1. hydroxylated (101) face of α-cristobalite SiO$_{2}$ with 4.9 OH nm⁻² present as single silanols, band of the O-H stretch of weakly hydrogen-bonded OH bonded to Si (one mode per cell) at the reacting site after the step O-HfCl3* + Me2NNH2 → O-HfCl2(NHNMe2)* + HCl (earlier: HfCl4 binds at O-H and loses Cl as HCl), supercell cross-section 1.6 nm²: r2SCAN+rVV10 (remark: not checked against measurements; the product may have lower forms) infrared intensity (per cell, field normal to the surface) 4.9 km/mol